r²SCAN + T-matrix and Boltzmann transport run on β-Si3N4 (P63/m), Au on Si's site, charge -3, Au relaxed off the site, no free-carrier scattering, 1e20 defects/cm³, averaged over directions (remark: this method missed its lab check on dopants that give free carriers; the defect's scattering is probably a little low; this method makes the pure crystal's conductivity far too high) finished: lattice thermal conductivity at 300 K (free paths limited by boundaries to 20 nm) = 14.1 W/(m K), lattice thermal conductivity at 300 K (free paths limited by boundaries to 100 nm) = 21.9 W/(m K), lattice thermal conductivity at 300 K (free paths limited by boundaries to 1000 nm) = 27.8 W/(m K)
DD-PBE0 on HSE06 geometries run on Si, substitutional gallium dopant paired with a substitutional tin dopant, charge 0, spin 1/2, about C3v symmetry, nucleus: Si with 4 Si at 2.35 to 2.36 Å, 3.87 Å from the atom with the most spin, mean of 3 alike (remark: probably depends on the cell's size) finished: net spin on the atom (in its Voronoi cell) = 0.025 electrons
r²SCAN+rVV10 run on pseudomorphic Rh/Au(100), 1 ML finished: work function = 5.17 eV, shortest distance from the first layer to substrate Au = 2.76 Å, Bader charge per atom of the first layer = 0.08 e, magnitude of the top layer's Hirshfeld spin moment per atom = 1.24 μB, top layer's d-band centre relative to the Fermi level = -1.41 eV
RPBE + transition-state theory with a kT/h prefactor run on SiO2 on (001) silicon (model 2), Si dangling bond (backed by three Si, a centre of the Pb family) near the interface, 1.2 Å into the Si from interface 2, total charge 0, reaction: Si-H + HF → Si-F + H2 (remark: one path at one site in one model; not checked against measurements) finished: log10 of the zero-point-corrected forward rate per second (at 125 °C) = -4.0, log10 of the zero-point-corrected forward rate per second (at 400 °C) = 3.1
ωB97M-V/C-PCM//B3LYP-D4 run on the aqueous cleavage of the Si-N bond of Si(NHSiH3)(OSiH3)(OH)-NHSiH3 (a cluster model of silicon oxynitride) by water, 3 further explicit waters, in pure water, associative path (remark: this method missed its lab check; in ωB97M-V/SMD it lies below a neighboring minimum, so is no barrier from that side) finished: Gibbs energy of the first transition state relative to the separated reactants (Si-O forms and 2 H transfers, 25 °C) = 93.7 kJ/mol, Gibbs energy of the second transition state relative to the separated reactants (H transfer, 25 °C) = 89.4 kJ/mol, Gibbs energy of the third transition state relative to the separated reactants (Si-N breaks, 25 °C) = 26.5 kJ/mol
CCSD(T)//ωB97X-D3(BJ) run on ion-pair production in the gas phase (e + WO2(NH2) → WO2⁺ + NH2⁻ + e) (remark: not checked against measurements) finished: thermochemical threshold energy at 0 K = 12.51 eV
r²SCAN with semicore states run on a-InGaZnO4 (low density, 4.75 g/cc), Ga atom (bonded to 4 O at 1.83 to 1.88 Å), quenched structure 8, no defects (remark: such values missed their lab check; a learned potential made the glass) finished: quadrupole coupling C_Q of ⁷¹Ga = -12.6 MHz
GGA-PBEsol run on WSi2 (I4/mmm), C11b structure, under a constant hydrostatic pressure of 4 GPa, in shear on (110) along [1-11], other stresses relaxed, stress and strain counted from the hydrostatic state (remark: not checked against measurements) finished: ideal shear strength (first peak of the true stress) = 30.1 GPa, engineering shear strain at the peak stress = 24.5 %
harmonic transition-state theory on optB88-vdW//rev-vdW-DF2 run on reaction Ru(Me-amd)* → Ru* + Me-amd* on Ru(0001), Me-amd: N,N'-dimethylacetamidinate (remark: the same calculation in rev-vdW-DF2 missed its lab check on barriers) finished: log10 of the forward rate constant in s⁻¹ (200 °C) = 10.4, log10 of the forward rate constant in s⁻¹ (300 °C) = 10.8, log10 of the forward rate constant in s⁻¹ (400 °C) = 11.1, log10 of the backward rate constant in s⁻¹ (300 °C, per site at unit coverages) = 8.3
r²SCAN run on Bi-doped Cu Σ5 (310)[001] symmetric tilt grain boundary (fcc), Γ = 1/0.81 atoms/nm² (remark: this method missed its lab check) finished: segregation energy from a substitutional site in bulk Cu (negative if bound) (most stable site) = -1.56 eV
unimolecular rate theory on r²SCAN-D4//PBE0-D3(BJ) run on gaseous Zn(C2H5)Br, 10 Pa mixed with 100 Pa of N2 (remark: the same calculation in ωB97M-V missed its lab check on main-group rates) finished: log10 of the total one-step unimolecular decomposition rate in s⁻¹ (100 °C) = -15.6, log10 of the total one-step unimolecular decomposition rate in s⁻¹ (200 °C) = -9.5, log10 of the total one-step unimolecular decomposition rate in s⁻¹ (300 °C) = -5.5, log10 of the total one-step unimolecular decomposition rate in s⁻¹ (400 °C) = -2.6, temperature at which the total one-step unimolecular decomposition rate reaches 0.01 s⁻¹ = 425 °C
ωB97M-V//ωB97X-D3(BJ) run on [C2H3Cl]⁻ (loose complex) → Cl⁻ + C2H3 in the gas phase, parent molecule: chloroethylene (remark: not checked against measurements; the ion is at best metastable) finished: dissociation energy at 0 K = 0.35 eV
r²SCAN+rVV10 run on tetragonal (P42/nmc) HfO2 with Y on 9.38% of the cation sites and P on 9.38% of the cation sites, stress-free, one quasi-random Hf26Y3P3O64 cell (remark: the tetragonal cell is distorted, and is tetragonal only on average; the cell is held, and may deform if free) finished: effective polar phonon frequency = 232 cm-1
ωB97M-V//ωB97X-D3(BJ) run on gas-phase oxidative addition Ir(EtCp) + SiH2Cl2 → IrH(SiHCl2)(EtCp) (remark: this method missed its lab check on transition metals' reaction enthalpies; strong spin-orbit coupling is left out) finished: reaction enthalpy at 298 K = -359.1 kJ/mol, Gibbs energy of reaction at 100 °C and 1 bar = -282.8 kJ/mol, Gibbs energy of reaction at 200 °C and 1 bar = -261.8 kJ/mol, Gibbs energy of reaction at 300 °C and 1 bar = -240.9 kJ/mol, Gibbs energy of reaction at 400 °C and 1 bar = -220.2 kJ/mol
HSE run on C (Fd-3m), N on C's site next to interstitial H, charge +1, spin 1/2, about C3v symmetry, nucleus: H with 1 N at 1.07 Å and 1 C at 1.20 Å, part of the defect, 1.2 Å from the atom with the most spin finished: isotropic ¹H hyperfine coupling a = -26.1 MHz, axial ¹H hyperfine coupling b (A∥ = a + 2b) = 73.4 MHz, net spin on the atom (in its Voronoi cell) = 0.131 electrons, net s spin on the atom (in its PAW sphere) = -0.001 electrons, net p spin on the atom (in its PAW sphere) = 0.056 electrons
r²SCAN+rVV10 run on substrate-free film of 4 cation layers cut parallel to (0001) from a wurtzite-type AlN crystal (P63mc), 2×2 cell, adsorbates: OH⁻ (positive face) and H⁺ (negative face), coverage 3 per 33 Å² on each face (remark: the same calculation in HSE06 missed its lab check; sensitive to the arrangement of H; the k-mesh can miss a band edge) finished: ionisation energy (from the bulk band edge, polarization's positive face) = 5.74 eV, ionisation energy (from the bulk band edge, polarization's negative face) = 4.50 eV
GGA-PBEsol run on NiSi2 (Fm-3m), Ge randomly substituted for Si, 2.9 defects per 100 lattice sites, i.e. 4% of the Si sublattice finished: typical distance from Ge to the nearest Ge = 3.62 Å, typical distance from Ge to the nearest Ni = 2.39 Å, typical distance from Ge to the nearest Si = 2.71 Å, typical distance from Ni to the nearest Ni = 3.78 Å, typical distance from Ni to the nearest Si = 2.33 Å, typical distance from Si to the nearest Si = 2.68 Å
rev-vdW-DF2 run on AlClF_ads → AlF_ads + Cl_ads on aluminum-terminated RuAl(100) finished: Al-Cl distance in the transition state (breaking bond) = 3.77 Å, magnitude of the transition state's imaginary frequency (rigid slab) = 58 cm-1, net Bader charge on the adsorbate in the transition state = -1.30 e, zero-point correction to the forward barrier = -0.02 eV
r²SCAN run on gallium zinc oxide (amorphous, 1 Ga per 2 Zn), O atom (bonded to 3 Ga at 1.87 to 1.96 Å), quenched structure 1, no defects (remark: such values missed their lab check; a learned potential made the glass) finished: quadrupole coupling C_Q of ¹⁷O = 6.02 MHz, field-gradient asymmetry η = 0.35
ωB97X-D3(BJ) run on gaseous Nb(SiH2F)F4 finished: dipole moment = 0.99 D
HSE06 on r²SCAN geometries run on a-In–Ga–Zn–O with cation ratio In:Ga:Zn = 2:1:1, O vacancy (charge +1; the missing O was bonded to 2 In and 2 Zn; nearest metals Zn at 1.8 Å, Zn at 1.9 Å, In at 2.0 Å, In at 2.4 Å and Ga at 3.7 Å) (remark: not checked against measurements; a learned potential made the glass; it may ionize in a larger cell; this form is never the stable one in HSE06) finished: standard deviation of the whole ESR pattern from In, Ga and H hyperfine splittings = 219.8 mT, standard deviation of the whole ESR pattern from In, Ga and H hyperfine splittings (without the nucleus that adds most) = 43.0 mT, participation ratio of the spin (as a share of a cell of about 170 atoms) = 0.076
r²SCAN+rVV10 run on YF3(010), reaction Y* + F* + Sn(acac)2(g) → Y(acac)* + SnF(acac)(g) at a top Y atom (originally bonded to 8 F), 1.66 nm² cell (remark: not checked against measurements) finished: reaction energy of the ligand's uptake = -0.31 eV
RPBE ΔSCF on r²SCAN+rVV10 geometries run on clean NiSi(010) surface (indexed in Pnma with b as the shortest axis), Mg atom (in C5H5Mg; bonded to 5 C, and to 2 Ni of the surface) of reacted MgCp2 (split into C5H5Mg (on Ni) and C5H5 (on Ni and Si)), coverage = 0.89/nm2 (remark: its lab check passed, but had no case like this; the thin slab distorts; the surface is metastable, as it has a lower form; its calibration, in a metal, may not carry over; other products may be lower) finished: core-level Mg 2p3/2 binding energy (from the Fermi level, calibrated to one measured line) = 50.09 eV
ωB97X-D3(BJ) run on gaseous SnF3(NH2)⁻, doublet, anion of: amidotrifluorotin finished: Hirshfeld charge on the Sn atom = 0.42 e, least positive Hirshfeld charge on one F atom = -0.41 e, most positive Hirshfeld charge on one F atom = -0.36 e, Hirshfeld charge on the amido ligand = -0.24 e, Hirshfeld spin population on the Sn atom = 0.62, lowest Hirshfeld spin population on one F atom = 0.05
r²SCAN+rVV10 run on t-phase (P42/nmc) HfO2 with Al dopants on 6.25% of cation sites and both compensating (1.56%) and uncompensated (1.56%) vacancies on the O sublattice, fully relaxed, single Hf30Al2O62 SQS (remark: not checked against measurements; the tetragonal cell is distorted, and is tetragonal only on average; the cell is held, and may deform if free) finished: mean optical permittivity = 4.79
GGA-PBEsol run on B interstitial at the coincidence-lattice interface between Al3Sc(111) and Ru(0001), interfacial solute density of one atom per 0.87 nm², 3:13 surface cells in coincidence at 16.1°, ruthenium layer strained by 2.7% and 2.7% (remark: not checked against measurements; an idealized interface, with no sites tried inside the Ru) finished: segregation energy from an interstitial site in bulk Al3Sc (negative if bound) (most stable site) = -1.40 eV
rev-vdW-DF2 run on the reaction Mo(CH2CHCH2)Cp(CO)2* → Mo(CH2CHCH)Cp(CO)2* + H* on Mo(110) precovered with 11.4 H per nm², 1.75 nm² cell finished: C-H distance in the transition state (breaking bond) = 1.56 Å, magnitude of the transition state's imaginary frequency (rigid slab) = 646 cm-1, net Bader charge on the adsorbate in the transition state = -2.47 e, zero-point correction to the forward barrier = -0.09 eV
r²SCAN run on amorphous Ga-Zn oxide (Ga:Zn = 5:1), O atom (bonded to 2 Ga and 1 Zn; to 3 Ga and 1 Zn without the defect; 4.00 Å from the defect) at interstitial H (charge -1; as a hydroxyl; nearest metals Ga at 2.4 Å, Ga at 2.4 Å, Zn at 2.9 Å, Ga at 2.9 Å and Ga at 3.3 Å) (remark: not checked against measurements; a learned potential made the glass; metals trap two of the electrons, and in HSE06 such forms are almost never as stable as charge +1; without the cell's charged background, about 0.2 eV higher per unit of positive charge; with the core hole its sign may differ) finished: initial-state O 1s binding-energy shift (relative to its element's mean in the defect-free film) = -0.07 eV, initial-state O 1s binding-energy shift (relative to the same atom without the defect) = 0.01 eV
r²SCAN on r²SCAN+rVV10 geometries run on bare NiAl(110), O atom (in C5MoO5; bonded to C; one of 5 alike) of reacted Mo(CO)6 (split into C5MoO5 (on Al and Ni) and CO (on Ni)), coverage 1.08 per nm² (remark: other products may be lower) finished: Bader charge of O (ground state) = -1.14 e, Bader charge of O (with the core hole, counting its charge) = -0.73 e, adsorbate's gain of Bader electrons with the core hole (which overstates the charge transfer) = 0.83, range of the initial-state O 1s shifts over the like atoms (highest less lowest) = 0.17 eV
r²SCAN-D4//ωB97X-D3(BJ) run on electron-induced loss of a singly charged bromine cation from gas-phase CFBr2 leaving neutral CFBr and 2 free electrons (remark: not checked against measurements) finished: thermochemical threshold energy at 0 K = 14.01 eV
a collision-limit estimate on CCSD(T)//PBE0-D3(BJ) run on the gas-phase reaction TiCpEt3 → TiCpEt2 + Et (remark: not checked against measurements) finished: log10 of an upper bound on the high-pressure rate constant in s⁻¹ (200 °C) = -4.9, log10 of an upper bound on the high-pressure rate constant in s⁻¹ (300 °C) = -0.6, log10 of an upper bound on the high-pressure rate constant in s⁻¹ (400 °C) = 2.4
r²SCAN-D4//ωB97X-D3(BJ) run on gas-phase ion-pair formation e⁻ + Nb(OMe)3 → Nb(OMe)2⁺ + OCH3⁻ + e⁻ (remark: not checked against measurements) finished: thermochemical threshold energy at 0 K = 9.35 eV